Computed values

At the DFT (PBEsol) level, TiTaSi2 (space group P2/m) (on the lattice of TiTaAl2) shows an electronic density of states near the Fermi level (within about 0.2 eV) of 0.811 states/eV per atom and an avg. Fermi velocity v_F of 4.068 10⁵ m/s.
According to HSE06 hybrid DFT, Br6NaRh (space group R-3, #148) has an electronic density of states near the Fermi level (within about 0.2 eV) of 0.683 states/eV per atom, an elastic stiffness constant C11 of 24.12 GPa, an elastic stiffness constant C12 of 12.17 GPa, an elastic stiffness constant C13 of 10.93 GPa, an elastic stiffness constant C33 of 46.11 GPa and an elastic stiffness constant C44 of -0.12 GPa.